First-principles data

- Al2 Ga1 Y1 (space group P4/mmm, #123), neutral Al vacancy (VAl), 32-atom simulation cell: r2SCAN+SOC average DOS within approximately ±0.4 eV of the Fermi level 0.312 states/eV per atom